Compound	Space group	Functional	Density of states within about 0.2 eV of the Fermi level [states/eV per atom]
Pd2Bi	P-62m	r2SCAN+SOC	0.543